[rSCAN] ordered CrSiTe0.5S2.5, two-dimensional (2D) nanosheet (remark: not the ground state; doubtful: it includes the strain energy of another functional's geometry): alloy formation energy referenced to the corresponding CrSiTe3 and CrSiS3 sheets = 18.05 meV/atom
[SevenNet-l3i5 (machine-learned potential)] ordered CrSiTe2.5S0.5, two-dimensional (2D) nanosheet (remark: doubtful: the cell and its end members may not have kept one structure): alloy formation energy referenced to the corresponding CrSiTe3 and CrSiS3 sheets = 24.16 meV/atom